PBEsol on r2SCAN+rVV10 geometries predicts that a β-Ga2O3 film (C2/m phase, (010) orientation, free-standing, 10 cation layers) (planes indexed using lattice constants 12.2, 3.0, 5.8 Å, after adsorption of 4 H2O on each face of the 69 Å² cell) (remark: not checked against measurements; sensitive to the arrangement of H) has a vacuum-level difference ΔE_vac between the two sides (absolute value) of 0.00 eV.

r2SCAN+rVV10 gives La-for-Hf substitution at the (100)-plane 180° ferroelectric domain wall in o-phase (Pca2_1) HfO2 (tetragonal order parameter of equal sign on both sides, polar layers in registry, charge q = -1, defect at (0.5, 0, 0.5) referred to the nonpolar parent cell, 51 Å² of wall per defect, wall moves by O shifting within its tetrahedral cation cage) (remark: not checked against measurements; depends on the cell's width) an activation energy for motion of an equal area of pristine domain wall of 0.308 eV.

r2SCAN+rVV10 predicts that the reaction O-[C5H13O2Si]* + Hf(NMe2)4 → O-Hf(NMe2)3* + [C5H13O2Si]NMe2 (Hf(NMe2)4 = tetrakis(dimethylamido)hafnium) at a full inhibitor layer of trimethoxy(propyl)silane (bound by Si(nPr)(OMe)3 + H* → SiC5H13O2* + CH4O; 2.8 per nm²) on a-SiO2 with a surface OH coverage of 4.1 per nm² (slab cell with a surface area of 1.45 nm²) (remark: one patch of a glass that a learned potential made; the slab has a lower form) has a reacting Si–N bond distance at the saddle point of 1.81 angstrom, a reacting Hf–O bond distance at the saddle point of 2.54 angstrom, a reacting Si–O bond distance at the saddle point of 2.18 angstrom and a reacting Hf–N bond distance at the saddle point of 2.43 angstrom.

rev-vdW-DF2 predicts that the band of the scissor of NH2 bonded to Si (one mode per cell) at the reacting site before the step N-MoCl4* + NH3 → N-MoCl3(NH2)* + HCl (earlier: MoCl5 binds at N-H and loses Cl as HCl; one surface proton had also moved) on β-Si3N4(0001) surface terminated with 6.0 NH2 and 6.0 NH per nm² (A_cell = 1.5 nm²) (remark: not checked against measurements) has an integrated IR absorption intensity per cell, polarised along the surface normal of 20 km/mol.

r2SCAN gives an added Cu atom in a-Ni50Ta50 (largest-void insertion with ionic relaxation, mean of the per-site values) (remark: not checked against measurements; a learned potential made the glass) a heat of solution relative to bulk Cu of 0.71 eV.

B3LYP-D4/C-PCM with no outer waters gives [YF(OH)(H2O)6]+ in water (dodecahedral ligand environment, total spin 0) an interatomic distance between bonded yttrium and fluorine atoms of 2.128 angstrom, an Y–OH bond length of 2.185 angstrom, a min. Y–water bond length of 2.462 angstrom and an Y–H2O bond length (max) of 2.530 angstrom.

PBE0-D3(BJ)//ωB97X-D3(BJ) predicts that the gas-phase dissociative ionization e⁻ + S(OH)(OEt) → S(OEt) + OH⁺ + 2 e⁻ (remark: not checked against measurements) has an E_th (thermochemical, 0 K) of 15.99 eV.

HSE06+rVV10 on r2SCAN+rVV10 geometries gives one Nb atom on free-standing pristine monolayer GaS (where it lands, in a periodic sheet of 64 atoms) a HOMO energy relative to the vacuum level on the atom's side of -3.91 eV and a LUMO level, with the atom-side vacuum level as zero of -3.25 eV.

r2SCAN gives one H atom captured in an O vacancy in a-InGaZnO_x (In:Ga:Zn = 2:3:1) (Fermi level at the conduction-band minimum, relative to ½O2 and ½H2) (remark: a learned potential made the glass; not checked against measurements; some of its traps are shallow in r2SCAN, and may ionise in a larger cell) a root-mean-square deviation of the formation energy from its site average, charge -1 of 0.58 eV.

r2SCAN predicts that Si_{i} in CaSi2 (calcium disilicide) (space group R-3m) ((Si-Si)_Si dumbbell interstitial, ~⟨010⟩ orientation) has an Ω_rel (supercell size: 96 sites) of 15.8 Å3 and a Bader charge of the Si interstitial of -0.59 e.

r2SCAN gives an In atom (bonded to 6 O; 3.45 Å from the defect) at interstitial H (charge +1; as a hydroxyl; nearest metals In at 2.4 Å, Ga at 2.6 Å, In at 2.7 Å, In at 2.9 Å and Ga at 3.2 Å) in indium gallium oxide (amorphous, 3 In per 1 Ga) (remark: not checked against measurements; a learned potential made the glass; without the cell's charged background, about 0.2 eV higher per unit of positive charge; with the core hole its sign may differ) an initial-state ΔBE(In 1s) vs. the In mean in the defect-free film of 0.32 eV and an initial-state chemical shift of the In 1s XPS binding energy from the same atom's defect-free value of 0.16 eV.

RPBE//rev-vdW-DF2 gives CH2C(CH)CH2 on O-precovered Ru(0001) (12.6 O/nm²) (lateral cell area: 1.59 nm²) (remark: the same calculation in rev-vdW-DF2 missed its lab check on clean surfaces) a ΔE_f [CH4(g)/H2(g) reference] of 6.73 eV.

r2SCAN+rVV10//rev-vdW-DF2 gives iodine transfer from adsorbed TiI3 to the Si-terminated TiSi(210) surface (b < c < a setting) to form adsorbed TiI2 (remark: the same calculation in rev-vdW-DF2 missed its lab check; the top lies below the separated reactants or products) an E_a from the adsorbed reactant of 0.56 eV.

rev-vdW-DF2 predicts that a (101) slab of Ni2Si (dinickel silicide) (space group Pnma) (outer planes as cut: Si/Ni/Ni/Ni at depths of 0.0/0.3/0.6/0.7 Å, axes: 5.0 × 3.7 × 7.0 Å) (remark: not checked against measurements) has a vacuum work function of 5.11 eV. Measurements on Ni2Si (Pnma) find a work function of 4.94 eV.

CCSD(T)//ωB97X-D3(BJ) predicts that the gas-phase dissociation MoCl(OEt) → Mo(OEt) + Cl (remark: not checked against measurements) has a 0 K bond dissociation energy of 4.34 eV.

r2SCAN+rVV10//rev-vdW-DF2 gives the dissociation of adsorbed AlH2Cl into adsorbed AlH2 and Cl on the Al/Co-terminated CoAl(110) surface (remark: the same calculation in rev-vdW-DF2 missed its lab check; the slab's lower magnetic state isn't used) an E_a from the adsorbed reactant of 1.03 eV and a transition-state level on the energy profile, with the gas-phase reactant as zero of -3.04 eV.

RPBE predicts that S substituting for Si at the coincidence interface of Si-terminated NiSi2(111) with Ti-terminated TiN(111) (interfacial solute density of one atom per 0.88 nm², 7:12 surface cells in coincidence at 10.9°, TiN side strained by -2.8% and -2.8%) (remark: the same calculation in r2SCAN missed its lab check; an idealized interface, with no sites tried inside the TiN; the conductor would break within itself first) has a Rice-Wang strengthening energy per solute atom (positive = strengthening, negative = embrittling), solute remaining on the TiN surface of -2.84 eV.

HISS gives nitrogen vacancy near the SiO2/GaN(1-100) interface (depth 4.4 Å in GaN from interface 2, 4 Ga nearest neighbours) (remark: one site in one model; a metastable level in HSE06; the same calculation in HSE06 missed its lab check) an E(+3/+2) − E_V, with E_V of GaN of 0.71 eV and an E(+2/+1) − E_V, with E_V of GaN of 0.71 eV.

HSE06 (partly with r2SCAN force constants) + T-matrix and Boltzmann transport gives Nb_{Si} in zinc-blende silicon carbide ([defect] = 1×10²⁰ cm⁻³, q = +1, ignoring scattering from mobile carriers) (remark: the same calculation in r2SCAN missed its lab check on dopants that give free carriers; the defect's scattering is probably a little low; may not be converged in the phonon mesh; from a small supercell, whose images affect the defect strongly) a drop in κ_lat at T = 300 K of 60 % and an increase in thermal resistivity at 300 K of 2.8 m K/kW.

HSE06 + Boltzmann transport with a constant mean free path predicts that YAuIn (space group P-62m) (r2SCAN structure) (remark: not checked against measurements) has a transverse orbital magnetoresistance Δρ/ρ at Bλ = 100 T nm (averaged over three axes) of 1.2 %, a transverse orbital magnetoresistance Δρ/ρ at Bλ = 1000 T nm (averaged over three axes) of 34 %, a longitudinal orbital magnetoresistance Δρ/ρ at Bℓ = 100 T nm, averaged over three axes of 0.59 % and a longitudinal orbital magnetoresistance Δρ/ρ at Bℓ = 1000 T nm, averaged over three axes of 12 %.

HSE06 on r2SCAN geometries gives an extra Ga atom in organosilicate glass (SiCOH) with one methyl group to each Si (charge state q = +1, arithmetic mean over cells) (remark: not checked against measurements; the glass is a bond-switching model) an energy barrier to migrate 10 Å from the most stable site of 0.82 eV.

scalar-relativistic r2SCAN gives a free pair of neutral chlorine and antimony atoms (for the lowest-energy unrestricted determinant found) an expectation value of S² at a separation of 0.6 Å of 2.02, an expectation value of S² at a separation of 0.7 Å of 2.01, an expectation value of S² at a separation of 0.8 Å of 2.01, an expectation value of S² at a separation of 0.9 Å of 2.01, an expectation value of S² at a separation of 1 Å of 2.01 and an expectation value of S² at a separation of 1.1 Å of 2.01.

scalar-relativistic MP2 predicts that a free pair of neutral zirconium and tellurium atoms (lowest state found, referenced to the free atoms) (remark: not checked against measurements; less sure, as one determinant describes the pair poorly) has an interatomic potential at 1.4 Å of 53.15 eV.

r2SCAN predicts that a Ga atom (neighbours O at 1.79, 1.89, 1.94, 2.06 and 2.11 Å; nearest metal Ga at 2.97 Å; 2.51 Å from the defect) at interstitial H (charge +1; as a hydroxyl; nearest metals Ga at 2.5 Å, Ga at 2.6 Å, Ga at 2.7 Å, In at 2.8 Å and Zn at 2.8 Å) in a-InGaZnO4 (cooling rate 270 K/ps) (remark: such values missed their lab check; a learned potential made the glass; the sign means little, as η is near 1) has a gallium-71 quadrupolar coupling C_Q of 16.3 MHz and a η (EFG) of 0.90.